DFT-LDA predicts that CoZnSb [F4̄3m, #216] has a mean density of states in a window of roughly ±0.4 eV centred on E_F of 0.779 states/eV per atom.